Sr2Pb2Mg2P2BiSb (space group Cm) (in the Sr2Ca2Mg2P2BiSb lattice) was studied in DFT (PBEsol), where its mean nearest-neighbour (NN) spacing equals 2.800 Å and its Pb-site bond distance averaged over the first neighbor shell equals 2.755 Å.
Pb4Si7C (space group Pm) (in the Sn4Si7C lattice) was studied in r2SCAN meta-GGA, where its mean nearest-neighbour (NN) spacing equals 2.312 Å and its average nearest-neighbor distance at the 4-coordinate Pb site equals 2.651 Å.
Pd2PtCu5 (space group Cmmm) (on the lattice of Pd2PtNi5) was studied in r2SCAN meta-GGA, where its mean nearest-neighbour (NN) spacing equals 2.556 Å and its average nearest-neighbor distance at the 12-coordinate Cu site equals 2.599 Å.
Within DFT (PBEsol), PbGe2S3 (space group P2_1/m) (in the PbGe2Se3 lattice) is found to have a mean nearest-neighbour (NN) spacing of 2.589 Å and an average nearest-neighbor distance at the 6-coordinate S site of 2.898 Å.
Within DFT (PBEsol), Lu2RhCuGe4 (space group Amm2) (in the La2RhCuGe4 lattice) is found to have a mean nearest-neighbour (NN) spacing of 2.588 Å and an average nearest-neighbor distance at the 15-coordinate Lu site of 3.280 Å.
Within r2SCAN meta-GGA, Co3Pt5 (space group Pmm2) (in the Co3Ni5 lattice) is found to have a mean nearest-neighbour (NN) spacing of 2.340 Å and an average nearest-neighbor distance at the 12-coordinate Pt site of 2.508 Å.
Within DFT (PBEsol), wurtzite AlP (space group P6_3mc) (-2.25% (0001) biaxial strain, out-of-plane dimension fixed) is found to have a mean nearest-neighbour (NN) spacing of 2.327 Å, a minimum distance from P to its nearest neighbors of 2.327 Å and a distance from P to its farthest first-shell neighbor of 2.349 Å.
Within HSE06 hybrid DFT, Sc3InAl2N6 (space group Amm2) (+2.4% uniaxial strain along [010], other dimensions held) is found to have a mean nearest-neighbour (NN) spacing of 2.083 Å, a minimum distance from N to its nearest neighbors of 2.000 Å and a distance from N to its farthest first-shell neighbor of 2.354 Å.
ZrTiFe2Ir2In2 (space group P-4m2) (in the ZrTiFe2Ir2Al2 lattice) was studied in r2SCAN meta-GGA, where its mean nearest-neighbour (NN) spacing equals 2.612 Å and its average nearest-neighbor distance at the 8-coordinate In site equals 2.628 Å.
Within rVV10, Te4As3PSe2 (space group Cm) (in the Te4As3PS2 lattice) is found to have a mean nearest-neighbour (NN) spacing of 2.737 Å and an average nearest-neighbor distance at the 6-coordinate Se site of 2.876 Å.
Within r2SCAN meta-GGA, Na4Co3IrTe8 (space group R-3m) (in the Ag4Co3IrTe8 lattice) is found to have a mean nearest-neighbour (NN) spacing of 2.587 Å and an average nearest-neighbor distance at the 2-coordinate Na site of 2.727 Å.
Cd3Pb4S3Se4 (space group R3m) (on the lattice of Mg3Pb4S3Se4) was studied in DFT (PBEsol), where its mean nearest-neighbour (NN) spacing equals 2.832 Å and its average nearest-neighbor distance at the 6-coordinate Cd site equals 2.752 Å.
YTe (space group P63/mmc) (on the lattice of ScTe) was studied in r2SCAN meta-GGA, where its mean nearest-neighbour (NN) spacing equals 2.917 Å and its average nearest-neighbor distance at the 6-coordinate Y site equals 2.945 Å.
Lu2NO (space group R-3m) (in the Sc2NO lattice) was studied in DFT (PBEsol), where its mean nearest-neighbour (NN) spacing equals 2.214 Å and its average nearest-neighbor distance at the 6-coordinate Lu site equals 2.224 Å.
Within r2SCAN meta-GGA, MoPd4 (space group I4/m) (+3% biaxial strain in the (001) plane, other dimensions held) is found to have a mean nearest-neighbour (NN) spacing of 2.758 Å, a minimum distance from Pd to its nearest neighbors of 2.758 Å and a distance from Pd to its farthest first-shell neighbor of 2.965 Å.
Fe3Sn (space group P6_3/mmc) (120° magnetically ordered state) was studied in DFT (PBEsol), where its mean nearest-neighbour (NN) spacing equals 2.498 Å.
Within DFT (PBEsol), BaCdBiH (space group P4/nmm) (in the BaCdBiF lattice) is found to have a mean nearest-neighbour (NN) spacing of 2.846 Å and an average nearest-neighbor distance at the 4-coordinate H site of 2.693 Å.
Within HSE06 hybrid DFT, Rb2LiAuH6 (space group I4/mmm) (+1% strain along [100], no Poisson relaxation) is found to have a mean nearest-neighbour (NN) spacing of 1.942 Å, a minimum distance from H to its nearest neighbors of 1.634 Å and a distance from H to its farthest first-shell neighbor of 1.775 Å.
Within r2SCAN meta-GGA, C14 YOs2 (space group P6_3/mmc) (+3.6% (0001) biaxial strain, out-of-plane dimension fixed) is found to have a mean nearest-neighbour (NN) spacing of 2.833 Å, a minimum distance from Y to its nearest neighbors of 3.185 Å and a distance from Y to its farthest first-shell neighbor of 3.368 Å.
Within DFT (PBEsol), La2O3 (space group P-3m1) (on the lattice of Pu2O3) is found to have a mean nearest-neighbour (NN) spacing of 2.317 Å and an average nearest-neighbor distance at the 7-coordinate La site of 2.402 Å.
SrTaO2 (space group C2/m) (in the CaTaO2 lattice) was studied in r2SCAN meta-GGA, where its mean nearest-neighbour (NN) spacing equals 2.248 Å and its average nearest-neighbor distance at the 6-coordinate Sr site equals 2.382 Å.
GaAl5P4Sb2 (space group Cm) (in the GaAl5P4As2 lattice) was studied in r2SCAN meta-GGA, where its mean nearest-neighbour (NN) spacing equals 2.352 Å and its average nearest-neighbor distance at the 4-coordinate Sb site equals 2.535 Å.
Ga7AlSe5S3 (space group P3m1) (sheared by +4.5% between the [1-100] and [11-20] axes) was studied in HSE06+D3, where its mean nearest-neighbour (NN) spacing equals 2.392 Å, its minimum distance from Se to its nearest neighbors equals 2.411 Å and its distance from Se to its farthest first-shell neighbor equals 2.452 Å.
Sb2In2Se3Te3 (space group R3m) (on the lattice of Sb2As2Se3Te3) was studied in rev-vdW-DF2, where its mean nearest-neighbour (NN) spacing equals 2.879 Å and its average nearest-neighbor distance at the 6-coordinate In site equals 2.847 Å.